At the DFT (r2SCAN) level, AgCu4NiIn2 in Pm shows an average nearest-neighbor distance at the 12-coordinate In site of 2.756 Å.
According to DFT (r2SCAN), InMoW2Se3 in P2_1/m has an average nearest-neighbor distance at the 12-coordinate In site of 3.559 Å.
According to DFT (r2SCAN), MnAu3In in P2_1/m has an average nearest-neighbor distance at the 12-coordinate In site of 2.963 Å.
At the DFT (r2SCAN) level, AgCuIn4 in C2/m shows an average nearest-neighbor distance at the 12-coordinate In site of 3.219 Å.